Within DFT-PBEsol, GdScTe₂ (#166) (under uniaxial strain of +1.6% in the [1-100] direction, other dimensions fixed) (remark: doubtful) is found to have a DOS near EF (about ±0.2 eV) of 1.076 states/eV per atom and a spin polarisation of the electronic states near the Fermi level of -47.07 %.
Within DFT-PBE, Cs₂SiCl₃I₃ (#160) is found to have an orientationally averaged effective hole mass (harmonic average) of 0.669 m_e.
Pb4GeSn3 (P2) was studied in DFT-r2SCAN, where its unit cell dimension a equals 6.624 Å, its b lattice parameter equals 6.656 Å, its c equals 6.684 Å, its ρ equals 7.085 g cm⁻³, its mean distance to the closest neighbouring atom equals 2.806 Å and its β angle of the conventional unit cell equals 90.22 °.
Zn₃SeTe₂ (#156) was studied in DFT-PBEsol, where its lowest ω_opt(Γ) (< 0 if imaginary) equals 27.45 cm-1.
Within DFT-PBE, CrZrCN (#160) (remark: not the ground state) is found to have a ρ of 6.503 g cm⁻³, a mean distance to the closest neighbouring atom of 2.165 Å, a unit cell dimension a of 3.181 Å, a c of 14.79 Å and a mean distance between the zirconium site and the 6 closest atoms of 2.272 Å.
HfFe₆Ga₆ (#71) was studied in LAK, where its magnetic moment per atom equals 1.08 μB/atom.
TaNbN2 (P-6m2) (-3.6% biaxial strain in the (0001) plane) was studied in MACE-MPA-0 (machine-learned potential), where its volume per atom equals 10.4 Å³ per atom.
Within LAK, TaOS (#65) is found to have a DOS near EF (about ±0.2 eV) of 0.421 states/eV per atom.
La₂Co₂AlAs (#99) was studied in LAK, where its DOS near EF (about ±0.2 eV) equals 0.667 states/eV per atom, its spin polarisation of the electronic states near the Fermi level equals -44.18 % and its largest local spin magnetic moment μ_spin equals 1.262 μ_B.
TaNbC (P-3m1) (+1.5% biaxial strain in the (11-20) plane) was studied in DFT-r2SCAN, where its strain energy equals 9.797 meV atom⁻¹ and its mean in-plane stress (negative in compression) equals 7.305 GPa.
Na₃CaBiSe₄ (#215) was studied in DFT-PBEsol, where its ρ equals 3.726 g cm⁻³, its mean distance to the closest neighbouring atom equals 2.836 Å, its unit cell dimension a equals 6.561 Å and its mean distance between the bismuth site and the 4 closest atoms equals 2.851 Å.
Within PET-OMAD-S (machine-learned potential), InGa₆AlN₈ (#8) (+1.5% uniaxial strain parallel to [100]) is found to have a strain energy of 2.275 meV atom⁻¹ and a uniaxial stress (tension positive) of 4.144 GPa.
rhombohedral bismuth ferrite (#161) was studied in DFT-PBE (remark: doubtful: the k-points may have missed a band edge, or a crossing of bands), where its orientationally averaged effective hole mass (harmonic average) equals 3.191 m_e.
Mn₂FeCo (#25) (+1% uniaxial strain parallel to [001]) was studied in DFT-PBE (remark: doubtful), where its d_max from Mn to its first coordination shell equals 2.535 Å and its average transverse strain equals -0.241 %.
Within PET-MAD-S 1.6 (machine-learned potential), AlCu (#187) (+2% uniaxial strain parallel to [1-100]) is found to have a strain energy of 2.013 meV atom⁻¹ and a uniaxial stress (tension positive) of 2.471 GPa.
AgCu₂Co (#187) was studied in PET-OMat-S (machine-learned potential), where its lowest ω_opt(Γ) (< 0 if imaginary) equals 54.16 cm-1.